Simulation summary

a-InGaZnO4, hydroxyl's O at interstitial H (charge +1); LAK with a full core hole on r²SCAN geometries (remark: such values missed their lab check; a learned potential made the glass; some sites aren't minima in HSE06; some sites include a lasting rearrangement of the glass); ⟨E_onset⟩ of the O K edge (mean of 61 sites, σ_abs = 0.25 Mb, broadening 1 eV, aligned to exp. ZnO peak): 533.62 eV; O K-edge XANES onset energy (minimum across 61 sites, 0.25 Mb cross-section criterion, 1 eV broadening, energy scale aligned with the measured ZnO peak): 532.44 eV; oxygen K-edge X-ray absorption threshold, highest of 61 sites, taken where the cross section reaches 0.25 Mb with 1 eV broadening and calibration against the measured peak of ZnO: 534.47 eV; site-to-site variation in the oxygen K-edge onset (1σ, 61 sites): 0.39 eV; average O K-edge NEXAFS onset energy (4 sites each bonded to 1 Ga and 1 Zn, 0.25 Mb cross-section criterion, 1 eV broadening, aligned using the experimental ZnO peak): 533.64 eV; average O K-edge NEXAFS onset energy (7 sites each bonded to 1 Ga and 2 Zn, 0.25 Mb cross-section criterion, 1 eV broadening, aligned using the experimental ZnO peak): 534.00 eV